{"formula": "rhombohedral Ag₃Au₂", "sg": "#166", "xc": "PET-MAD-S 1.6 (machine-learned potential)", "remark": "without LO-TO splitting", "highest optical phonon frequency at Γ [cm⁻¹]": 153}
{"formula": "monoclinic Sc₆As₂SeS₃", "sg": "#5", "xc": "PET-OMAD-S (machine-learned potential)", "G_VRH [GPa]": 53.90, "E_VRH [GPa]": 136.2, "maximum zone-centre phonon frequency ω_max of the modelled cell [cm⁻¹]": 320.1, "excess enthalpy over a mechanical mixture of Immm Sc₃AsSe₂ and Immm Sc₃AsS₂ [meV per atom]": 2.225, "Poisson's ratio (Voigt–Reuss–Hill average)": 0.264, "v_L (polycrystal) [km/s]": 6.131}
{"formula": "tetragonal Co₃Rh₂", "sg": "#139", "xc": "DFT (PBEsol)", "total magnetic moment per atom [μB/atom]": 1.03}
{"formula": "rhombohedral Sn₄Co₃", "sg": "#166", "case": "(0001) surface plane, 8.8 Å thick layer", "xc": "r²SCAN+rVV10", "calculated band gap E_g [eV]": 0.00}
{"formula": "trigonal MnHf₂Ba₃O₉", "sg": "#164", "xc": "DFT (PBEsol)", "unit-cell parameter a [Å]": 5.719, "c [Å]": 7.010, "theoretical density [g/cm³]": 8.096, "mean NN distance [Å]": 2.155, "mean bond length at the Hf site for 6-fold coordination [Å]": 2.070}
{"formula": "monoclinic PdAg₃PtNb", "sg": "#6", "xc": "r2SCAN meta-GGA", "density of states within about 0.4 eV of the Fermi energy [states/eV per atom]": 0.620, "G_VRH [GPa]": 39.23, "E_VRH [GPa]": 108.5, "excess enthalpy over a mechanical mixture of Cmmm NbPtPd₄ and Cmmm NbPtAg₄ [meV per atom]": -20.76, "Poisson's ratio (Voigt–Reuss–Hill average)": 0.382, "v_L (polycrystal) [km/s]": 4.127}
{"formula": "tetragonal TiHfN₂O", "sg": "#107", "case": "Ga_Ti, 1 out of 5", "xc": "HSE06 hybrid DFT", "calculated largest eigenvalue gap in the neighborhood of the Fermi level [eV]": 2.615, "calculated E_gap (HOMO-LUMO) [eV]": 0.000}
{"formula": "tetragonal ordered Mg₀.₈Zn₀.₂Y", "sg": "#123", "xc": "WC", "remark": "doubtful: it includes the strain energy of another functional's geometry", "E_form [eV/atom]": -0.14}
{"formula": "RuIr5Ga4", "sg": "P4/mmm", "xc": "DFT (PBEsol)", "E_form [eV/atom]": -0.27}
{"formula": "trigonal AgIr₂Mg₆", "sg": "#164", "case": "(112̄0) surface plane, 9.1 Å thick layer", "xc": "HISS", "calculated band gap E_g [eV]": 0.00}
{"formula": "Cd2ZnS3", "sg": "Cm", "case": "neutral Zn vacancy (site 2 of 2), 36-atom cell", "xc": "r²SCAN+D3(BJ)", "remark": "doubtful: the moment doesn't fit the electron count, so bands are partly filled on this k-mesh", "total magnetic moment per cell [Bohr magnetons]": 1.458, "largest on-site spin moment [Bohr magnetons]": 0.215}
{"formula": "monoclinic MoWSnSeS₅", "sg": "#8", "xc": "r²SCAN+D3(BJ)", "E_form [eV/atom]": -0.60}
{"formula": "monoclinic CuP₄", "sg": "#14", "case": "(010) surface plane, 4.8 Å thick layer", "xc": "v2-sregTM", "density of states within about 0.2 eV of the Fermi energy [states/eV per atom]": 0.432}
{"formula": "SrMgPd2Ga", "sg": "I-4m2", "case": "neutral Pd vacancy, 25-atom cell", "xc": "HSE06 hybrid DFT", "density of states within about 0.4 eV of the Fermi energy [states/eV per atom]": 0.401}
{"formula": "cubic SnCoIrSc", "sg": "#216", "case": "(110) surface plane, 6.7 Å thick layer", "xc": "DFT (PBEsol)", "density of states within about 0.2 eV of the Fermi energy [states/eV per atom]": 0.654, "spin polarization around the Fermi energy [%]": -4.37, "largest on-site spin moment [Bohr magnetons]": 0.719}
{"formula": "MoMnAs", "sg": "F-43m", "case": "(110) surface, 11.9 Å film", "xc": "r²SCAN+rVV10", "remark": "doubtful: it includes the strain energy of another functional's geometry", "surface formation energy [J m⁻²]": 2.21}